Task: estimate the r2SCAN meta-GGA result for TaNbO5 (Pmn2_1) (uniaxial [001] strain of +1.5%).
Answer: length of lattice vector a 3.807 Å, cell length b 3.907 Å, c 13.18 Å, ρ_calc 5.996 g/cm³, mean nearest-neighbour distance 1.883 Å and shortest O nearest-neighbour distance 1.796 Å

Task: estimate the DFT (PBEsol) result for LiBiCr4O8 (I-4m2) (uniaxial strain ∥ [100]: +3.6%, transverse dimensions constant).
Answer: conduction-band effective mass 0.78 m₀

Q: What does DFT (PBE) give for Ni2Pd (P-6m2)?
A: The net magnetization is 0.6 Bohr magnetons per atom.

Task: estimate the DFT (PBEsol) result for silver antimony selenide (P3m1).
Answer: mean atomic volume 29 A^3/atom

Task: estimate the MACE-MPA-0 (machine-learned potential) result for TiW2Si2C5 (R3m) (remark: without LO-TO splitting).
Answer: top zone-centre optical mode 706 cm^-1

Q: What does DFT (PBE) give for CsRbI2 (P4/mmm)?
A: The conduction-band effective mass is 0.32 m₀.

Task: estimate the rigid-ion Morse (force field) result for ordered Mg0.5Zn0.5Si0.5Ge0.5O3 (R3) ((0001) biaxial strain, ε = +3%).
Answer: mean atomic volume 10 A^3/atom

Task: estimate the DFT (PBE) result for ordered Ga0.5Al0.5Sb (P-4m2).
Answer: length of lattice vector a 4.407 Å, c 6.206 Å, ρ_calc 4.687 g/cm³, mean nearest-neighbour distance 2.695 Å, shortest Al nearest-neighbour distance 2.695 Å and first-shell Al bond distance (max.) 2.695 Å

Task: estimate the rigid-ion Morse (force field) result for ordered Sn0.5Ge0.5O2 (P2_1/c) ((001) biaxial strain, ε = -0.8%).
Answer: mean atomic volume 10 A^3/atom

Task: estimate the HSE06 hybrid DFT result for a sheet of PbSnI4.
Answer: ionisation energy 6.6 eV

Q: What does DFT (PBEsol) give for L12 Pt3Sn?
A: The bulk modulus B is 231 GPa.

Task: estimate the AM05 result for CuAu-ordered In0.5Ga0.5Sb (P-4m2) (remark: doubtful).
Answer: single-crystal elastic constant C13 32.15 GPa, single-crystal elastic constant C33 68.73 GPa and single-crystal elastic constant C44 30.86 GPa

Task: estimate the r2SCAN meta-GGA result for CaF2-type cobalt disilicide ((001) biaxial strain, ε = -3%).
Answer: lowest ω_opt(Γ) (< 0 if imaginary) 314.2 cm^-1

Q: What does vdW-DF-C09 give for rutile magnesium fluoride?
A: The conduction-band effective mass is 0.52 m₀.

Q: What does DFT (PBEsol) give for Li2CoMn3O8 (R3m) ((0001) biaxial strain, ε = +0.5%)?
A: The strain component in the direction normal to (0001) is -0.417 %.

Q: What does r²SCAN+rVV10 give for As (Cmce) (at 1 GPa) (remark: doubtful: it relaxed to a cell whose proportions differ from the given one's by over 8%)?
A: The lowest ω_opt(Γ) (< 0 if imaginary) is 46.40 cm^-1.

Task: estimate the SCAN result for InGaNAs (R3m).
Answer: DOS near EF (about ±0.2 eV) 0.092 states/eV per atom

Q: What does GW (G₀W₀@PBE) give for Al2PAs (R3m) (-1% biaxial strain in the (0001) plane)?
A: The calculated Eg^dir is 2.929 eV.

Task: estimate the SevenNet-0 (machine-learned potential) result for ordered Mg0.25Zn0.75S0.5Se0.5 (P3m1) (uniaxial [1-100] strain of +1%).
Answer: strain energy 0.452 meV atom⁻¹ and tension-positive uniaxial stress 0.640 GPa

Task: estimate the DFT (PBE) result for GaAl6P7 (R3m) (in the GaAl6As7 lattice).
Answer: mean nearest-neighbour distance 2.481 Å and ⟨dNN⟩ (P site, 4-fold coordination) 2.483 Å

Q: What does HSE06@PBE give for Pb2SnI6 (P-3m1) ((0001) biaxial strain, ε = +3%)?
A: The calculated band gap Eg is 2.4 eV.

Q: What does PET-MAD-S 1.6 (machine-learned potential) give for ordered Cd0.5Zn0.5Se (P3m1) (+1% biaxial strain parallel to (0001), zero out-of-plane strain)?
A: The strain energy is 1.828 meV atom⁻¹ and the avg. in-plane stress (+ = tension) is 1.121 GPa.

Q: What does AM05 give for RhNi2Ag (P3m1)?
A: The E_f is 0.2 eV atom⁻¹.

Q: What does DFT (PBEsol) give for Ge3C5 (P-43m)?
A: The lowest ω_opt(Γ) (< 0 if imaginary) is 223.5 cm^-1, the mean electronic dielectric constant ε∞ is 8.428, the isotropically averaged refractive index n(λ → ∞) is 2.903 and the optical anisotropy Δn (ne − no) is 0.000.

Task: estimate the DFT (PBE) result for Mo2MnSi (Fm-3m) (remark: not the ground state).
Answer: DOS near EF (about ±0.2 eV) 1.025 states/eV per atom, ⟨vF⟩ 3.280 10⁵ m/s, spin polarisation in the vicinity of the Fermi level 38.91 % and largest local spin magnetic moment μ_spin 1.855 Bohr magnetons

Q: What does DFT (PBE) give for La2NiZnS6 (R-3) (under 4 GPa)?
A: The N(EF) is 0.457 states/eV per atom.

Q: What does rev-vdW-DF2 give for ScGe2SbTe5 (P3m1)?
A: The length of lattice vector a is 4.215 Å, the c is 17.06 Å, the ρ_calc is 6.010 g/cm³, the mean nearest-neighbour distance is 2.932 Å, the shortest Sc nearest-neighbour distance is 2.887 Å and the first-shell Sc bond distance (max.) is 3.016 Å.

Q: What does LAK give for B2 PtMn (under 10 GPa) (remark: doubtful)?
A: The ⟨vF⟩ is 5.560 10⁵ m/s.

Q: What does DFT-LDA give for bridgmanite (MgSiO3) (Pnma) (-0.75% uniaxial strain along [100])?
A: The hole eff. mass (directional harmonic avg.) is 1.423 m₀, the strain energy is 0.697 meV atom⁻¹ and the tension-positive uniaxial stress is -3.343 GPa.

Task: estimate the DFT (PBE) result for Yb2SO (P4/mmm) ((001) biaxial strain, ε = +1%).
Answer: c 5.260 Å, ρ_calc 8.885 g/cm³ and strain component in the direction normal to (001) -0.242 %

Task: estimate the DFT (PBE) result for rhodium metal (remark: doubtful).
Answer: bulk modulus B 258 GPa
Experimentally, it has a bulk modulus of 270.4 GPa (measurement temperature between 1 and 300 K).

Q: What does DFT (PBE) give for cubic perovskite cesium tin triiodide (remark: doubtful: it includes the strain energy of another functional's geometry)?
A: The E_f is -1.1 eV atom⁻¹.